When calcium-doped tetragonal ZrO₂ (space group P42/nmc) with Ca on 3.12% of its cation sites and compensating vacancies on 1.56% of its O sites (film constrained in plane to the (111) net of the polar phase, biaxially strained by +2%, own lowest-energy orientation, alloy modeled by one Zr₃₁CaO₆₃ SQS) is calculated with LDA (remark: the same calculation in r2SCAN+rVV10 missed its lab check; the tetragonal cell is distorted, and is tetragonal only on average), the energy relative to the polar Pca21 film is 0.7 meV per formula unit.
When a vacant Ga site in GaAs (gallium arsenide) (charge -1, spin 1, about C3v symmetry, nucleus: Ga with 4 As at 2.44 to 2.47 Å, 2.44 Å from the atom with the most spin, mean of 3 alike) is calculated with r2SCAN on HSE06 geometries (remark: probably depends on the cell's size; the isotropic part lacks core polarization; in a test radical the isotropic part was over 25% off the all-electron value), the isotropic ⁶⁹Ga hyperfine coupling a is -15.7 MHz and the axial ⁶⁹Ga hyperfine coupling b (A∥ = a + 2b) is 1.09 MHz.
When solid Al(C7H13N2)(Me)2 (C7H13N2 has SMILES CN=C(C)C=C(C)[N-]C) (molecular crystal, space group Pmmn, 2 formula units per primitive cell) is calculated with r2SCAN-D4//rev-vdW-DF2 (remark: the same calculation in rev-vdW-DF2 missed its lab check on differences between like compounds), the static sublimation energy (no vibrations) is 98.1 kJ/mol, the sublimation enthalpy at 298 K is 93.0 kJ/mol and the D4 dispersion part of the static sublimation energy is 54.6 kJ/mol.
When dissociation of adsorbed cyclo[C(CH)CHCHCHCH] into cyclo[C(C)CHCHCHCH]* and H* on Ir(211) is calculated with optB88-vdW//rev-vdW-DF2 (remark: the same calculation in rev-vdW-DF2 missed its lab check), the activation barrier from the adsorbed reactant is 0.50 eV.